crystal; space group; system; method; remark; result
a-InGaZnO (In:Ga:Zn = 1:1:4); -; O atom (bonded to 2 In, 1 Ga and 1 Zn at 1.92 to 2.29 Å), non-defective cell, melt-quench realization 3; LAK on r2SCAN geometries; "such values missed their lab check; a learned potential made the glass"; quadrupole coupling C_Q of ¹⁷O -2.17 MHz
perovskite phase of BaTiO₃; -; (001) film clamped to the lattice of SrVO3, space group P4mm, pseudocubic axes a ≤ b, single domain at 0 K and fixed strain; GGA-PBEsol; "the same calculation in r2SCAN+rVV10 missed its lab check; the cell is polar, so this may be a frozen ferroelectric's response"; "permittivity between fields of ±1 MV/cm (normal to the film) 18.0; polarization induced by 1 MV/cm (normal to the film, in the stiffer sense) 1.50 μC/cm²; energy density stored at 1 MV/cm (normal to the film, in the stiffer sense) 0.74 J/cm³"
RuAl(110) (clean surface); -; "surface Ru atom (bonded to 6 Al and 4 Ru, and to Br of the adsorbate; 0.1 Å above the adsorbate-free surface's top heavy atom; one of 5 alike) beside reacted TiBr4 (split into Br3Ti (on Al and Ru) and Br (on Ru)), adsorbate coverage of 1.00 per nm²"; PBEsol ΔSCF on r2SCAN+rVV10 geometries; "its lab check passed, but had no case like this; its calibration, in a metal, may not carry over; other products may be lower"; core-level Ru 3d5/2 binding energy (from the Fermi level, calibrated to one measured line) 278.73 eV
the reaction HCHO* → HCO* + H* on Ni(111); -; -; optB88-vdW//rev-vdW-DF2; not checked against measurements; reaction energy (each species adsorbed separately) -0.32 eV
amorphous In-Zn oxide (In:Zn = 1:3); -; "Zn atom (bonded to 4 O; 3.93 Å from the defect) at an O vacancy holding one H (charge -1; as H on metal; the missing O was bonded to 1 In and 3 Zn; nearest metals In at 1.4 Å, Zn at 1.8 Å, Zn at 2.1 Å, Zn at 2.7 Å and Zn at 3.3 Å)"; HSE06 on r2SCAN geometries; "such values missed their lab check; a learned potential made the glass; it may ionize in a larger cell; metals trap two of the electrons, and in HSE06 such forms are almost never as stable as charge +1"; quadrupole coupling C_Q of ⁶⁷Zn 16.3 MHz
m-HfO₂; -; Ir substituting for Hf, charge state -1; r²SCAN; "such values missed their lab check, which had only other elements; the frozen core may make Hf's shifts 10 to 20% too large"; "initial-state Hf 4f binding-energy shift from the perfect crystal (one atom 3.1 Å from the defect's centre) -0.15 eV; initial-state Hf 4f binding-energy shift from the perfect crystal (mean over 2 atoms 3.3 Å from the defect's centre) -0.15 eV; initial-state Hf 4f binding-energy shift from the perfect crystal (one atom 3.4 Å from the defect's centre) -0.20 eV; initial-state Hf 4f binding-energy shift from the perfect crystal (one atom 3.6 Å from the defect's centre, the lower in value of 2 sorts there) -0.40 eV; initial-state Hf 4f binding-energy shift from the perfect crystal (one atom 3.6 Å from the defect's centre, the higher in value of 2 sorts there) -0.31 eV; initial-state Hf 4f binding-energy shift from the perfect crystal (one atom 3.8 Å from the defect's centre, the lower in value of 2 sorts there) -0.38 eV"
gas-phase dissociative electron attachment e⁻ + SiCl3(OMe) → SiCl2(OMe)⁻ + Cl; -; -; ωB97M-V//ωB97X-D3(BJ); not checked against measurements; thermochemical threshold energy at 0 K 2.21 eV
anatase TiO₂ with 7 Ti replaced by Ge in a supercell of 8 formula units; -; one special quasirandom structure, unstressed, P4̄2m, a ≤ b in the ideal anatase setting, single-domain constant-strain response at 0 K; GGA-PBEsol; the same calculation in r2SCAN+rVV10 missed its lab check; "mean static permittivity 13.1; static permittivity along a 14.9; static permittivity along b 14.9; static permittivity along c 9.57"
polar orthorhombic HfO₂ (space group 29) with cation-site Er at 6.25% and compensating O vacancies on 1.56% of the O sublattice; -; (001) layer biaxially strained by +2%, one Hf₃₀Er₂O₆₃ quasirandom cell, no configurational averaging; LDA; not checked against measurements; "lattice constant a 5.297 Å; lattice constant b 5.091 Å; lattice constant c 4.959 Å"
3-atom Au cluster on Ru(0001), with a full layer of H in fcc hollows; -; lowest-energy 2D structure, lying flat; r2SCAN+rVV10; -; "shortest Au-Au distance within the cluster 2.70 Å; shortest distance to a surface H atom 1.96 Å; net Bader charge on the cluster -0.20 e; net Hirshfeld spin moment on the cluster 0.0 μB; adhesion energy against the free cluster frozen in this shape (positive if bound) 4.44 eV"
Ti–O bond scission in aqueous Ti(OH)₃-OTi(OH)₃, a molecular model of TiO₂, by H2O with the aid of NH₃; -; microsolvated by 3 additional H2O, c(etchant) = 1 mol/L, bond hydrolysis; ωB97M-V/C-PCM//B3LYP-D4; "this method missed its lab check; the metal has fewer neighbors than in many solids, so may react far more easily than its film; the metal may hold too few waters; ωB97M-V's barriers on metals are below measured ones; forms with a further bridge, which can be much lower, were left out"; "Gibbs energy barrier at 25 °C (largest rise from the reactants or any minimum reached first) 35.9 kJ/mol; log10 of the Eyring rate per bond in s⁻¹ (25 °C, 1 mol/L of etchant) 6.5"
gas-phase protolysis Ru(C2H5)Cp(CO)2 + CH3CH(CH3)OH → Ru(CH3CH(CH3)O)Cp(CO)2 + C2H6; -; -; r2SCAN-D4//ωB97X-D3(BJ); the same calculation in ωB97M-V missed its lab check on transition metals' reaction enthalpies; reaction enthalpy at 298 K 4.4 kJ/mol
H-containing amorphous SiBCN (8 at.% H, simulated as Si₂₈B₂₄N₅₄C₈H₁₀); -; one H2O molecule, lowest-energy site in one cell, centered 2.12 Å from the nearest atom of the pristine glass, shortest contact O–Si 1.86 Å; r2SCAN on r2SCAN+rVV10 geometries; "not checked against measurements; the glass is a bond-switching model; for the intact gas, which may also react with the glass"; solution energy (from the free gas, negative if bound) -0.72 eV
adsorbed NF₃ on amorphous SiO₂ at an OH coverage of 4.1 groups per nm²; -; 0.69 intact molecules per nm²; r2SCAN+rVV10; "one small patch, and a learned potential made the glass; the surface is metastable, as it has a lower form; at best metastable, as a reacted form is lower in r2SCAN+rVV10"; "deformation energy of the surface 0.00 eV; deformation energy of the adsorbate 0.00 eV; interaction energy of the deformed adsorbate and surface -0.38 eV; nonlocal dispersion term of the adsorption energy -0.26 eV; zero-point energy change on adsorption 0.02 eV; highest harmonic wavenumber of the adsorbate 1038 cm-1"
bare tetragonal SrTiO3(001), TiO2-ended; -; "surface O atom (bonded to 2 Ti and 2 Sr; level with the surface's top heavy atom; one of 16 alike)"; r2SCAN on r2SCAN+rVV10 geometries; the real surface's full reconstruction is left out; "Bader charge of O (ground state) -1.24 e; Bader charge of O (with the core hole, counting its charge) -0.78 e"
N in place of O at the 180° domain wall on (100) in polar orthorhombic (Pca21) Hf0.5Zr0.5O2; -; with the tetragonal pattern kept and the polar layers in register, cations ordered in planes that alternate along c, charge -1, defect at (0.25, 0.25, 0.25) of the non-polar parent's cell, 4-fold O site, one defect per 51 Å² of wall; HSE06 on r2SCAN+rVV10 geometries; "not checked against measurements; the fixed cell favours places midway through a step; uncorrected for its images' field, which can attract the wall"; binding energy to the wall (positive if they attract) -0.018 eV
reaction Ta((CH3)3CNH)(NH)* → Ta((CH3)3CNH2)N* on N-terminated ε-TaN(10-11); -; -; optB88-vdW//rev-vdW-DF2; the same calculation in rev-vdW-DF2 missed its lab check; activation barrier from the adsorbed reactant 1.86 eV
Ni2Al3; P-3m1; interstitial Cl; GGA-PBEsol; "not checked against measurements; a host atom left its site as it relaxed"; "formation energy relative to that of Cl's most stable site (extreme Ni-rich limit, where a native defect costs no energy) 0.08 eV; formation energy relative to that of Cl's most stable site (extreme Al-rich limit, where a native defect costs no energy) 1.00 eV; formation energy relative to that of Cl's most stable site (chemical potentials midway between their two extremes) 0.54 eV"
InGaZnO₄ quenched into the amorphous state at 270 K ps⁻¹; -; "Zn atom (bonded to 4 O; 2.67 Å from the defect) at an O vacancy holding one H (charge -1; as H on metal; the missing O was bonded to 1 In, 1 Ga and 2 Zn; nearest metals Ga at 1.9 Å, In at 2.2 Å, Zn at 2.2 Å, Zn at 2.7 Å and Zn at 3.6 Å)"; LAK on r2SCAN geometries; "such values missed their lab check; a learned potential made the glass; it may ionize in a larger cell; metals trap two of the electrons, and in HSE06 such forms are almost never as stable as charge +1"; quadrupole coupling C_Q of ⁶⁷Zn -32.7 MHz
bare GaAs (001) face with the α variant of the centered 4×4 reconstruction; -; "reaction Zn(CH3)2(g) → ZnCH3* + CH3* (dissociative adsorption; ZnCH3 goes to the Ga atom and CH3 to the As atom) at the two atoms of one dimer (bare Ga and bare As), dimer located midway along its block, lateral cell area 1.28 nm²"; transition-state theory on HSE06-D3(BJ)//r2SCAN+rVV10; "r2SCAN+rVV10 missed its lab check on barriers; a barrierless path may exist; a lower path may exist"; "log10 of the rate of crossing the barrier in s⁻¹ (from the gas at 1 Torr, per free site, 400 °C) 1.6; log10 of the rate of crossing the barrier in s⁻¹ (from the gas at 1 Torr, per free site, 550 °C) 1.7; log10 of the rate of crossing the barrier in s⁻¹ (from the gas at 1 Torr, per free site, 700 °C) 1.8; log10 of the rate constant of crossing the barrier in s⁻¹ (from the adsorbed state, 400 °C) 7.8; log10 of the rate constant of crossing the barrier in s⁻¹ (from the adsorbed state, 550 °C) 8.6; log10 of the rate constant of crossing the barrier in s⁻¹ (from the adsorbed state, 700 °C) 9.1"
hydrogen-free a-SiOC containing 9 at.% carbon (Si₄₂C₁₀O₆₄ cell); -; reaction Si-C + NH3 → Si-NH2 + H-C of one molecule with one Si-C bond, at one 1.94 Å Si–C bond selected for a low transition-state energy, attacked Si coordinated by 3 O and 1 C, leaving C by 4 Si at 106°, 110° and 114° to that bond; transition-state theory on r2SCAN+rVV10; "not checked against measurements; the glass is a bond-switching model; no tunnelling or back reaction"; "log10 of the prefactor in s⁻¹ (including the zero-point term, 25 °C) 13.8; log10 of the rate constant in s⁻¹ (once the molecule is beside the bond, 400 °C) 5.6; log10 of the rate per bond in s⁻¹ (in equilibrium with the gas at 1 bar, 400 °C) 2.4; log10 of the prefactor in s⁻¹ (including the zero-point term, 400 °C) 12.9; log10 of the rate constant in s⁻¹ (once the molecule is beside the bond, 900 °C) 8.4; log10 of the rate per bond in s⁻¹ (in equilibrium with the gas at 1 bar, 900 °C) 3.3"
one Br atom on free-standing monolayer h-BN with a single N vacancy; -; the relaxed defect's two sides differ, and one is called the upper; r2SCAN+rVV10; barely checked against measurements; "binding energy (at its deepest site, against the free atom, positive if bound) 3.99 eV; energy relative to ½ Br2 (at its deepest site) -2.83 eV; energy relative to an adatom on the pristine sheet (at its deepest site) -3.47 eV"
Cd1 Te1; F4̄3m; CTB on (111), rotation twin, n = 2×10²⁰ cm⁻³; PBEsol on r2SCAN geometries; not checked against measurements; fault energy 6.7 mJ/m²
H–Si(111) (one H on each surface Si); -; ordered monolayer of the alkyne C20H38 (Si-H* + R-C≡CH → Si-CH=CHR*, R = octadecyl), 5.21 × 10¹⁴ molecules/cm², 2 per cell; BEEF-vdW on rev-vdW-DF2 geometries; "this kind of calculation missed its lab check; such changes were mostly too negative"; change in work function on coating (the step in the vacuum level, with no band bending) -1.15 eV